First-principles data

compound & space group & theory & PBEsol refractive index & PBEsol birefringence \\
\hline
Bi$_{4}$Cu$_{3}$La$_{3}$ & #220 & PBEsol, on the structure from HSE06, of the electrons alone, at long wavelengths & 5.572 & 0.000 \\
ScFeF$_{5}$ & #15 & PBEsol, on the structure from r2SCAN+U, of the electrons alone, at long wavelengths & 1.664 & 0.033 \\
Nb$_{2}$NiO$_{6}$ & #14 & PBEsol, on the structure from r2SCAN+U, of the electrons alone, at long wavelengths & 2.729 & 0.172 \\
Ti$_{3}$Mn$_{4}$Ge$_{5}$O$_{20}$ & #2 & PBEsol, on the structure from r2SCAN+U, of the electrons alone, at long wavelengths & 2.289 & 0.169 \\